## orthorhombic Ga$_{2}$Al$_{2}$PSb$_{3}$ (Pmm2)
r2SCAN results
remark: without LO-TO splitting
maximum zone-center phonon frequency (no LO-TO splitting): 407 cm-1

## orthorhombic MgTiAu$_{4}$ (Cmmm)
r2SCAN results
DOS within ~0.2 eV of E$_{F}$: 0.350 states/eV per atom

## tetragonal ZnIn$_{2}$GeN$_{4}$ (I$\bar{4}$2m)
PBEsol results
volume per atom: 13.3 Å³/atom

## tetragonal Au$_{2}$NiIn (I4/mmm)
HSE06 results
remark: doubtful: it includes the strain energy of another functional's geometry
E$_{f}$: -0.07 eV atom⁻¹

## monoclinic BiSbTe$_{2}$I$_{2}$ (Pm)
GLLB-SC results
hole conductivity effective mass (directional harmonic mean): 0.756 m_e

## orthorhombic Sn$_{2}$GeSiO$_{8}$ (Imm2)
r2SCAN results
volume per atom: 10.3 Å³/atom

## monoclinic Mg$_{2}$Sb$_{2}$S$_{4}$BrCl (Cm)
r2SCAN results
volume per atom: 23.3 Å³/atom

## orthorhombic Zr$_{6}$Cr$_{3}$IrPt$_{2}$ (Cmmm)
PBEsol results
remark: doubtful: it relaxed to a cell whose proportions differ from the given one's by over 8%
DOS within ~0.4 eV of E$_{F}$: 0.782 states/eV per atom
spin polarization P close to the Fermi level: -25.06 %
frequency of the highest optical mode at Γ in the computed cell: 246.3 cm-1
maximum local spin moment: 0.764 Bohr magnetons
Zr$_{2}$CrPt–Zr$_{2}$CrIr mixing energy (P4/mmm endmembers as reference): -1.755 meV atom⁻¹